DFT results

crystal & symmetry & case & method & result \\
\hline
SiGe$_3$O$_8$ & P-4, tetragonal & (001) biaxial strain, ε = +2.4% & HSE06 & lowest optical-branch frequency at the BZ center (negative for an imaginary mode) 33.84 cm⁻¹ \\
intermetallic Sr$_2$Pd$_3$In & R-3m, rhombohedral & - & HSE06 & lowest optical-branch frequency at the BZ center (negative for an imaginary mode) 57.03 cm⁻¹ \\
rubidium gallium indium chloride RbGaIn$_2$Cl$_6$ & R3, rhombohedral & keeping the RbScIn$_2$Cl$_6$ lattice & HSE06 & lowest optical-branch frequency at the BZ center (negative for an imaginary mode) 22.01 cm⁻¹ \\
Sb$_2$SO$_6$ & C2/c, monoclinic & (010) biaxial strain, ε = -2.25% & r2SCAN & lowest optical-branch frequency at the BZ center (negative for an imaginary mode) 50.81 cm⁻¹; average high-frequency dielectric constant 3.990; mean long-wavelength refractive index 1.998 \\